Within DFT-r2SCAN, an O atom (bonded to 1 Ga and 2 Zn; to 1 In, 1 Ga and 2 Zn without the defect; 3.29 Å from the defect) at two interstitial H from a split H2 (charge 0; as one H on metal and a hydroxyl; the metals nearest to either H are Zn at 1.6 Å, Ga at 2.5 Å, Zn at 2.5 Å, Ga at 3.2 Å and In at 3.7 Å) in low-density amorphous structure of InGaZnO4 at 4.75 grams per cubic centimetre (remark: not checked against measurements; a learned potential made the glass; with the core hole its sign may differ) is found to have an O 1s binding energy shift in the initial-state approximation, relative to the O mean in the pristine film of -0.23 eV and a defect-induced initial-state shift in the O 1s binding energy of the same atom of -0.01 eV.
Within DFT-r2SCAN, an O atom (bonded to 4 Zn; 2.90 Å from the defect) at an O vacancy holding two H (charge 0; as two H on metals; the missing O was bonded to 1 Ga and 3 Zn; nearest metals Ga at 1.8 Å, Zn at 2.0 Å, Zn at 2.7 Å, Zn at 2.8 Å and Zn at 3.1 Å) in amorphous gallium zinc oxide with an atomic Ga:Zn ratio of 1:5 (remark: not checked against measurements; a learned potential made the glass; with the core hole its sign may differ) is found to have an O 1s binding energy shift in the initial-state approximation, relative to the O mean in the pristine film of -0.50 eV and a defect-induced initial-state shift in the O 1s binding energy of the same atom of -0.14 eV.
An O atom (bonded to 2 In and 1 Zn; 3.17 Å from the defect) at an O vacancy (charge +2; the missing O was bonded to 2 In, 1 Ga and 1 Zn; nearest metals In at 2.1 Å, Ga at 2.4 Å, In at 2.7 Å, Zn at 2.7 Å and In at 3.5 Å) in amorphous multicomponent oxide with In, Ga and Zn cations in a mole ratio of 2:1:1 was studied in DFT-r2SCAN (remark: not checked against measurements; a learned potential made the glass; without the cell's charged background, about 0.2 eV higher per unit of positive charge; with the core hole its sign may differ), where its O 1s binding energy shift in the initial-state approximation, relative to the O mean in the pristine film equals -0.33 eV and its defect-induced initial-state shift in the O 1s binding energy of the same atom equals -0.12 eV.
An O atom (bonded to 1 In, 1 Ga and 1 Zn; 3.65 Å from the defect) at an O vacancy holding one H (charge -1; as H on metal; the missing O was bonded to 2 In and 2 Zn; nearest metals In at 1.7 Å, In at 2.1 Å, Zn at 2.3 Å, Zn at 2.3 Å and In at 3.2 Å) in amorphous multicomponent oxide with In, Ga and Zn cations in a mole ratio of 4:2:3 was studied in DFT-r2SCAN (remark: not checked against measurements; a learned potential made the glass; metals trap two of the electrons, and in HSE06 such forms are almost never as stable as charge +1; without the cell's charged background, about 0.2 eV higher per unit of positive charge; with the core hole its sign may differ), where its O 1s binding energy shift in the initial-state approximation, relative to the O mean in the pristine film equals -0.46 eV and its defect-induced initial-state shift in the O 1s binding energy of the same atom equals -0.07 eV.
An O atom (bonded to 2 In and 1 Ga; 3.05 Å from the defect) at an O vacancy holding two H (charge 0; as two H on metals; the missing O was bonded to 1 In and 2 Ga; nearest metals Ga at 2.0 Å, Ga at 2.1 Å, In at 2.4 Å, In at 2.9 Å and Ga at 3.6 Å) in amorphous In-Ga oxide (In:Ga = 2:1) was studied in DFT-r2SCAN (remark: not checked against measurements; a learned potential made the glass; with the core hole its sign may differ), where its O 1s binding energy shift in the initial-state approximation, relative to the O mean in the pristine film equals 0.09 eV and its defect-induced initial-state shift in the O 1s binding energy of the same atom equals 0.08 eV.
An O atom (bonded to 1 In, 1 Ga and 1 Zn; 3.64 Å from the defect) at an O vacancy (charge +2; the missing O was bonded to 2 In and 1 Ga; nearest metals In at 2.2 Å, Ga at 2.8 Å, In at 3.0 Å, Zn at 3.2 Å and Ga at 3.3 Å) in amorphous multicomponent oxide with In, Ga and Zn cations in a mole ratio of 1:3:2 was studied in DFT-r2SCAN (remark: not checked against measurements; a learned potential made the glass; without the cell's charged background, about 0.2 eV higher per unit of positive charge; with the core hole its sign may differ), where its O 1s binding energy shift in the initial-state approximation, relative to the O mean in the pristine film equals -0.51 eV and its defect-induced initial-state shift in the O 1s binding energy of the same atom equals 0.06 eV.
An O atom (bonded to 1 In and 2 Ga; to 1 In and 3 Ga without the defect; 2.69 Å from the defect) at an O vacancy holding one H (charge +1; as H on metal; the missing O was bonded to 3 Ga; nearest metals Ga at 2.0 Å, Ga at 2.1 Å, Ga at 2.2 Å, In at 3.5 Å and In at 3.7 Å) in amorphous indium gallium oxide with an atomic In:Ga ratio of 1:5 was studied in DFT-r2SCAN (remark: not checked against measurements; a learned potential made the glass; without the cell's charged background, about 0.2 eV higher per unit of positive charge; with the core hole its sign may differ), where its O 1s binding energy shift in the initial-state approximation, relative to the O mean in the pristine film equals 0.12 eV and its defect-induced initial-state shift in the O 1s binding energy of the same atom equals -0.15 eV.
Within DFT-r2SCAN, an O atom (bonded to 3 In; 3.24 Å from the defect) at an O vacancy (charge 0; the missing O was bonded to 3 In and 1 Ga; nearest metals In at 1.6 Å, In at 2.0 Å, Ga at 2.4 Å, In at 2.4 Å and In at 3.7 Å) in amorphous In-Ga oxide (In:Ga = 1:1) (remark: not checked against measurements; a learned potential made the glass; with the core hole its sign may differ) is found to have an O 1s binding energy shift in the initial-state approximation, relative to the O mean in the pristine film of -0.10 eV and a defect-induced initial-state shift in the O 1s binding energy of the same atom of -0.29 eV.
An O atom (bonded to 3 Ga; to 1 In and 2 Ga without the defect; 2.60 Å from the defect) at an O vacancy with two H 3.5 and 4.1 Å away (charge 0; as two H on metals; the missing O was bonded to 1 In and 2 Ga; the metals nearest to the vacant site are Ga at 2.0 Å, In at 2.0 Å, Ga at 2.3 Å, In at 3.0 Å and In at 3.5 Å) in amorphous In-Ga oxide (In:Ga = 1:2) was studied in DFT-r2SCAN (remark: not checked against measurements; a learned potential made the glass; with the core hole its sign may differ), where its O 1s binding energy shift in the initial-state approximation, relative to the O mean in the pristine film equals 0.08 eV and its defect-induced initial-state shift in the O 1s binding energy of the same atom equals 0.15 eV.
An O atom (bonded to 2 In, 1 Ga and 1 Zn; 3.75 Å from the defect) at interstitial H (charge -1; as a hydroxyl; nearest metals Zn at 2.4 Å, Zn at 2.4 Å, Zn at 2.5 Å, Zn at 2.8 Å and In at 2.9 Å) in amorphous In-Ga-Zn oxide (In:Ga:Zn = 1:1:2) was studied in DFT-r2SCAN (remark: not checked against measurements; a learned potential made the glass; it may ionize in a larger cell; metals trap two of the electrons, and in HSE06 such forms are almost never as stable as charge +1; includes a lasting rearrangement of the glass; without the cell's charged background, about 0.2 eV higher per unit of positive charge; with the core hole its sign may differ), where its O 1s binding energy shift in the initial-state approximation, relative to the O mean in the pristine film equals 0.07 eV and its defect-induced initial-state shift in the O 1s binding energy of the same atom equals 0.01 eV.
Within DFT-r2SCAN, an O atom (bonded to 1 In and 2 Ga; 2.68 Å from the defect) at an O vacancy (charge +2; the missing O was bonded to 1 In and 2 Ga; nearest metals In at 2.0 Å, Ga at 2.3 Å, Ga at 2.5 Å, Ga at 3.5 Å and Ga at 3.7 Å) in amorphous In-Ga-Zn oxide (In:Ga:Zn = 2:3:1) (remark: not checked against measurements; a learned potential made the glass; includes a lasting rearrangement of the glass; without the cell's charged background, about 0.2 eV higher per unit of positive charge; with the core hole its sign may differ) is found to have an O 1s binding energy shift in the initial-state approximation, relative to the O mean in the pristine film of -0.30 eV and a defect-induced initial-state shift in the O 1s binding energy of the same atom of -0.04 eV.
An O atom (bonded to 1 In and 2 Ga; 3.13 Å from the defect) at an O vacancy (charge +2; the missing O was bonded to 2 In and 1 Ga; nearest metals Ga at 2.3 Å, In at 2.5 Å, In at 2.6 Å, Zn at 2.9 Å and In at 3.1 Å) in amorphous multicomponent oxide with In, Ga and Zn cations in a mole ratio of 3:2:1 was studied in DFT-r2SCAN (remark: not checked against measurements; a learned potential made the glass; without the cell's charged background, about 0.2 eV higher per unit of positive charge; with the core hole its sign may differ), where its O 1s binding energy shift in the initial-state approximation, relative to the O mean in the pristine film equals 0.00 eV and its defect-induced initial-state shift in the O 1s binding energy of the same atom equals 0.04 eV.